[r²SCAN+rVV10] AgTlKI3 in P2_1/m, #11: calculated band gap = 2.8 eV
[r2SCAN] Al2Fe21B6 in Fm-3m, #225: net magnetization = 1.7 μB/atom
[r²SCAN+rVV10 shifted to the HSE06 gap] Ga2Te2S in Cc, #9: long-wavelength refractive index = 2.81, ε_∞ = 7.91, refractive index n (λ = 589 nm) = 3.27, Δn(λ → ∞) = 0.194, birefringence at a wavelength of 589 nm = 0.439, direct optical absorption onset E_onset at 1 μm⁻¹ = 1.88 eV
[r2SCAN] Zn2Rh4VGe in P4/mmm, #123: d(log moment)/d(log volume) = 1.79, inverse volume compressibility = 211 GPa